DFT results

With LAK on r2SCAN geometries, we obtain for an O atom (bonded to 1 In and 2 Ga; 3.87 Å from the defect) at interstitial H (charge -1; as a hydroxyl; nearest metals Ga at 2.5 Å, Zn at 2.7 Å, In at 3.0 Å, In at 3.2 Å and Zn at 3.6 Å) in amorphous InGaZnO$_{4}$ (a-InGaZnO$_{4}$) (remark: such values missed their lab check; a learned potential made the glass; metals trap two of the electrons, and in HSE06 such forms are almost never as stable as charge +1; includes a lasting rearrangement of the glass) a quadrupole coupling C_Q of ¹⁷O of 5.11 MHz.